First-principles data

r2SCAN on r2SCAN+rVV10 geometries gives a free-standing (011) film of 8 cation layers cut from polar orthorhombic (Pca21) ZrO2 (polar axis c, 1×2 cell, with 1 × (O²⁻ added on the positive face and O²⁻ taken off on the negative face) per 76 Å² cell) (remark: not checked against measurements) a surface formation energy (mean of both faces) of 1.55 J m-2, a ΔE_tot w.r.t. the bulk P21/c phase of 507.9 meV per cation, a total energy of the corresponding bulk phase relative to the bulk m-phase (P21/c) of 50.0 meV per cation and a vacuum level difference between the polar faces (positive minus negative) of -0.23 eV.

r2SCAN on r2SCAN+rVV10 geometries gives a freestanding (001)-oriented monoclinic HfO2 (P21/c) thin film with a thickness of 6 cation layers (at +3% biaxial strain, bare) (remark: not checked against measurements) a surface formation energy (mean of both faces, relative to the equally strained crystal) of 1.77 J m-2, a total energy referenced to the zero-strain bulk monoclinic phase (space group P21/c) of 588.4 meV per cation, an energy of the equally strained parent crystal relative to the unstrained bulk monoclinic (P21/c) phase of 73.0 meV per cation and an absolute difference in E_vac between the top and bottom surfaces of 0.00 eV.

LDA on r2SCAN+rVV10 geometries gives a free-standing (010) film of 6 cation layers cut from monoclinic (P21/c) Hf0.5Zr0.5O2 (Hf and Zr in alternate planes, with 2 HF taken up on each face per 27 Å² cell) (remark: not checked against measurements) a surface formation energy (mean of both faces, relative to the crystal and free HF at 0 K) of -1.11 J m-2, a formation energy relative to monoclinic P21/c bulk and gas-phase HF at 0 K of -306.0 meV per cation and an adsorption energy per HF relative to the bare film (negative if favorable) of -2.284 eV.